When Ta5NbN6 (P-6) is calculated with LDA (remark: doubtful: it includes the strain energy of another functional's geometry), the formation energy is -1.61 eV per atom.

We ran WC on rhombohedral CdHfN2 (R-3m) (biaxial ε_∥ = -0.8%, (0001) plane) and found that its energy relative to the unstrained cell is 2.255 meV/atom and its mean in-plane stress, positive in tension is -3.639 GPa.

When RbNiPF6 (P3) is calculated with HSE06, the largest spin moment on one atom is 1.720 μB.

When tetragonal V2Te (P4/nmm) is calculated with BEEF-vdW, the volume is 18.8 Å³ per atom.

When orthorhombic K2Pd3Se4 (Fmmm) is calculated with r²SCAN+D3(BJ) (remark: doubtful), the static dielectric constant is 11.6.

When monoclinic RbKAuAs (P21/m) is calculated with MACE-MPA-0 (machine-learned potential), the volume is 32.4 Å³ per atom.

We ran PET-OMAD-S (machine-learned potential) on RbTlO2 (R3m) and found that its shear modulus (Hill average) is 25.59 GPa, its Young's modulus (Hill average) is 69.00 GPa, its elastic constant C11 is 124.4 GPa, its elastic constant C12 is 68.67 GPa, its elastic constant C13 is 36.56 GPa and its elastic constant C33 is 149.4 GPa.

When Al3As2Sb (I-4m2) is calculated with DD-PBE0, the calculated band gap is 1.66 eV.

We ran r2SCAN on monoclinic Ag2CO3 (+1.5% biaxial strain in (010), no Poisson relaxation) and found that its calculated smallest direct gap is 1.559 eV.

We ran optB88-vdW on monoclinic Sn2ZrTiS4Se4 (C2/m) and found that its calculated band gap is 0.00 eV.

When LiIrTe2 (P-3m1) is calculated with PBEsol, the shear modulus (Hill average) is 37.19 GPa, the Young's modulus (Hill average) is 91.06 GPa, the elastic constant C11 is 157.1 GPa, the elastic constant C12 is 53.78 GPa, the elastic constant C13 is 34.12 GPa and the elastic constant C33 is 44.48 GPa.

When monoclinic CrWCl2F4 (C2/m) is calculated with r2SCAN (remark: doubtful: it includes the strain energy of another functional's geometry), the formation energy is -2.08 eV per atom.